Crystal & Symmetry & Case & Functional & Remark & Result \\
\hline
Ti4As4TeSe3 & C2 & - & DFT (PBEsol) & doubtful: it relaxed to a cell whose proportions differ from the given one's by over 8% & N(E) within ~0.4 eV of EF 0.215 states/eV per atom; Hill-averaged shear modulus GH 75.57 GPa; polycrystalline Young's modulus (Hill) 183.5 GPa; highest Γ-point phonon frequency of the simulation cell 318.9 cm^-1; E_mix (ref. TiAsTe and TiAsSe, both Immm) 13.10 meV per atom; VRH Poisson's ratio 0.214 \\
trigonal Hf3C2F & No. 164 & using the Hf3C2N cell parameters & SevenNet-0 (machine-learned potential) & without LO-TO splitting & top zone-centre optical mode 586 cm^-1 \\
tetragonal NiTa & No. 129 & - & RPA@r2SCAN & - & formation energy from the elements -0.23 eV/atom \\
trigonal Cu2ZrP2 & No. 164 & - & WC & - & V/N 15.1 Å3/atom \\
AlGaO2 & Cc & - & MACE-MPA-0 (machine-learned potential) & - & V/N 15.3 Å3/atom \\
rhombohedral MgMoCl6 & No. 148 & - & optB88-vdW & - & total magnetic moment per atom 0.25 μ_B/atom \\
tetragonal Rb2AgCl7 & No. 139 & - & DFT (PBEsol) & - & effective mass of electrons 0.36 m_0 \\
orthorhombic HfTi2N & No. 65 & - & DFT (PBEsol) & - & N(E) within ~0.2 eV of EF 0.413 states/eV per atom; average Fermi velocity 3.716 10⁵ m/s; Hill-averaged shear modulus GH 97.53 GPa; polycrystalline Young's modulus (Hill) 242.3 GPa; Drude ħω_p (rms average over x, y and z) 3.562 eV; directionally averaged resistivity–mean free path product 17.88 10⁻¹⁶ Ω m² \\
rhombohedral MgSnAsSb & No. 160 & - & r2SCAN meta-GGA & - & ρ 4.559 g cm⁻³; average nearest-neighbor distance ⟨dNN⟩ 2.645 Å; length of lattice vector a 4.433 Å; c-axis length 21.81 Å; mean distance d_avg of the 4 nearest atoms from the Mg site 2.693 Å \\
tetragonal BeZnTe2 & No. 122 & - & HISS & - & effective mass of electrons 0.32 m_0 \\
hexagonal CoSi2Al6 & No. 189 & - & DFT-LDA & - & formation energy from the elements -0.21 eV/atom \\
rhombohedral RbCO3 & No. 167 & biaxial ε∥ = -1.2%, (11-20) plane & DFT (PBEsol) & doubtful: the result may have an error that comes from the set-up or the analysis; without LO-TO splitting & top zone-centre optical mode 1436 cm^-1 \\
Cd3ZnSe3Te & Pm & - & Stillinger-Weber (force field) & - & Hill-averaged shear modulus GH 29.11 GPa; polycrystalline Young's modulus (Hill) 74.19 GPa; VRH Poisson's ratio 0.274; speed of sound (longitudinal, polycrystalline) 4.048 km/s; polycrystalline transverse sound velocity 2.258 km/s; elastic-constant Debye temperature TD 246.8 K \\
orthorhombic MgNi5 & No. 65 & - & r2SCAN meta-GGA & without LO-TO splitting & top zone-centre optical mode 359 cm^-1 \\
rhombohedral ZnIn2GeO6 & No. 148 & - & SCAN+rVV10 & - & effective mass of electrons 0.21 m_0 \\
monoclinic NaLi2TaO4 & No. 12 & - & r2SCAN+D3(BJ)-ATM & - & ε∞ (isotropic average) 3.516; isotropically averaged refractive index n(λ → ∞) 1.875 \\